First-principles data

hybrid DFT (HSE06) gives LaScTa2O8 (P2) a calculated bandgap energy of 5.61 eV.